Calculated properties

According to rev-vdW-DF2//r2SCAN+rVV10, the etch step (*Ge)2(*GeH)SiH + Cl2(g) → (*Ge)2SiHCl + *GeHCl (Cl2 breaking the Si-Ge dimer bond) on Si₀.₅Ge₀.₅(100)-2×1 capped with one H per dimer atom (four-coordinate silicon site, initial bond distances 1.49 Å to hydrogen and 2.38, 2.39 and 2.44 Å to germanium, 1.22 nm² cell) (remark: r2SCAN+rVV10 missed its lab check on barriers; a lower path may exist; one random arrangement of the alloy) has an activation energy from the adsorbed state of 0.18 eV, a transition state energy with respect to the separated reactants of -0.06 eV, an activation energy of the reverse reaction of 2.89 eV and an overall activation energy, taken as the largest climb from any state to a later one of 0.18 eV.